1. rhombohedral IrCu₃ (space group No. 166): r2SCAN meta-GGA principal EFG component Vzz at the Ir site 12.2 ×10²¹ V/m², EFG asymmetry parameter η at the Ir site 0.00, unsigned quadrupole coupling constant (QCC) of Ir 242 MHz, frequency of the uppermost Ir NQR line 121 MHz
2. orthorhombic ZrBeHg (space group No. 63): r2SCAN meta-GGA principal EFG component Vzz at the Hg site -24.2 ×10²¹ V/m², EFG asymmetry parameter η at the Hg site 0.14, unsigned quadrupole coupling constant (QCC) of Hg 226 MHz, frequency of the uppermost Hg NQR line 114 MHz